Simulation summary

| formula | space group | experimental value | functional | remark | result |
|---|---|---|---|---|---|
| KCaCo4As4 | P4/mmm | - | r2SCAN | - | ρ 5.60 g/cm3; formation energy with respect to competing phases 18 meV per atom; cohesive energy per atom 3.80 eV atom⁻¹; total density of states (TDOS) at EF 0.54 per eV per atom |
| orthorhombic RuMn2 | Pnma, #62 | - | r2SCAN | - | ρ 8.45 g/cm3; formation energy with respect to competing phases 14 meV per atom; cohesive energy per atom 4.38 eV atom⁻¹; total density of states (TDOS) at EF 0.48 per eV per atom |
| monoclinic ZrO2 | P21/m, #11 | ZrO2 (ZrO2 type, 7-coordinated, P21/c): bulk modulus = 210 GPa | PBE | - | bulk modulus K 146 GPa |
| orthorhombic NiHo3Ge2 | Pnma, #62 | - | r2SCAN | 4f moments left out | magnetic moment 0.14 μ_B/atom |
| tetragonal PdNiRb2F6 | P4/mmm, #123 | - | r²SCAN linear response, mean field | - | T_N^MFA (linear response) 856 K |
| FeUO4 | I41/amd | - | r²SCAN+U | - | shear modulus 55 GPa; modulus of elasticity in tension 151 GPa |
| rhombohedral RuTiNi2O6 | R3, #146 | - | r2SCAN | - | ρ 6.01 g/cm3; formation energy with respect to competing phases 45 meV per atom; cohesive energy per atom 5.52 eV atom⁻¹; total density of states (TDOS) at EF 0.11 per eV per atom |
| V3Re3Si2B | P-62m | - | r2SCAN | - | magnetic moment 0.06 μ_B/atom |
| monoclinic ordered B2Se2.5S0.5 | P21/m, #11 | - | HSE06 | - | computed direct band gap 2.58 eV |
| cubic LuNaCs2F6 | Fm-3m, #225 | - | r²SCAN+rVV10 | - | mean atomic volume 17.6 Å³ per atom |
| tetragonal Fe2KN2 | I4/mmm, #139 | - | PBE | - | formation energy per atom -0.16 eV atom⁻¹ |
| monoclinic I2O5 | P21/c, #14 | - | HSE06 | - | computed direct band gap 4.06 eV |
| monoclinic Re2FeO8 | C2/m, #12 | - | r²SCAN+U | the magnetic order is undecided | largest site-resolved magnetic moment 3.48 μ_B; net magnetization 0.08 T; energy of the lowest non-ferromagnetic order relative to the ferromagnetic state -1 meV per magnetic atom |
| orthorhombic Pt2SeCl2 | Imm2, #44 | - | r²SCAN+rVV10 | - | magnetic moment 0.00 μ_B/atom |
| hexagonal CsI | P-6m2, #187 | CsI (Pm-3m): band gap = 6.2 eV, density = 4.51 g/cm³ (298 K, unactivated) | HSE06 | - | computed direct band gap 4.59 eV; ρ 3.64 g/cm3; formation energy with respect to competing phases 34 meV per atom |
| tetragonal TlMnAs | P4/mmm, #123 | - | r2SCAN | - | ρ 7.81 g/cm3; formation energy with respect to competing phases 40 meV per atom; cohesive energy per atom 3.00 eV atom⁻¹; total density of states (TDOS) at EF 0.31 per eV per atom |